MACE-MPA-0 (machine-learned potential) run on 6H-SiC in P63mc finished: energy relative to the P3m1 phase = 0.20 meV atom⁻¹